hybrid DFT (HSE06) run on rhombohedral SrZnO2 in No. 166, under biaxial strain of +2% in the (10-10) plane finished: mean electron mass = 0.51 m_e
DFT (r2SCAN) run on CsBiSe2 in R3m finished: calculated smallest direct gap = 1.679 eV
DFT-PBEsol run on cubic MnIrCoSn in No. 216 finished: elastic Debye temperature = 322.7 K
EAM (force field) run on orthorhombic Co7Ni5 in No. 25 finished: volume = 11 Å³/atom